Calculated properties

Q: What does HSE06 with r2SCAN's spin-orbit shift give for a vertical ZrNI/ZrNCl heterostructure of monolayers?
A: The computed lower sheet's gap is 2.881 eV and the computed upper sheet's gap is 1.168 eV.

Task: estimate the HSE06 with r2SCAN's spin-orbit shift result for a vertical GeSe/PtSe2 heterostructure of monolayers.
Answer: computed lower sheet's gap 1.741 eV and computed upper sheet's gap 1.819 eV

Q: What does HSE06 with r2SCAN's spin-orbit shift give for a vertical MoSi2N4/In2Se3-oct heterostructure of monolayers?
A: The computed lower sheet's gap is 1.504 eV and the computed upper sheet's gap is 2.396 eV.

Q: What does HSE06 with r2SCAN's spin-orbit shift give for a vertical Mo0.75W0.25Te2/MoSeS heterostructure of monolayers?
A: The computed lower sheet's gap is 1.938 eV and the computed upper sheet's gap is 1.328 eV.

Task: estimate the HSE06 with r2SCAN's spin-orbit shift result for a vertical GaGeTe/SnSe2 heterostructure of monolayers (remark: unreliable, as it has next to no gap).
Answer: computed lower sheet's gap 1.452 eV and computed upper sheet's gap 1.585 eV

Task: estimate the HSE06 with r2SCAN's spin-orbit shift result for a vertical GeH/In2Se3-tet heterostructure of monolayers.
Answer: computed lower sheet's gap 1.504 eV and computed upper sheet's gap 1.952 eV

Task: estimate the HSE06 with r2SCAN's spin-orbit shift result for a vertical BiI3/In2Se3-oct heterostructure of monolayers.
Answer: computed lower sheet's gap 1.504 eV and computed upper sheet's gap 2.164 eV

Task: estimate the HSE06 with r2SCAN's spin-orbit shift result for a vertical MoTeS/MoSi2N4 heterostructure of monolayers.
Answer: computed lower sheet's gap 2.396 eV and computed upper sheet's gap 1.490 eV

Task: estimate the HSE06 with r2SCAN's spin-orbit shift result for a vertical MoSi2N4/Mo0.25W0.75Te2 heterostructure of monolayers.
Answer: computed lower sheet's gap 1.223 eV and computed upper sheet's gap 2.396 eV

Q: What does HSE06 with r2SCAN's spin-orbit shift give for InSe on CdI2?
A: The computed lower sheet's gap is 3.116 eV and the computed upper sheet's gap is 2.388 eV.

Q: What does HSE06 with r2SCAN's spin-orbit shift give for a vertical MoSTe/SnS2 heterostructure of monolayers (remark: unreliable, as it has next to no gap)?
A: The computed lower sheet's gap is 2.457 eV and the computed upper sheet's gap is 1.490 eV.

Q: What does HSE06 with r2SCAN's spin-orbit shift give for ZrSe3 on HfS2?
A: The computed lower sheet's gap is 2.007 eV and the computed upper sheet's gap is 1.222 eV.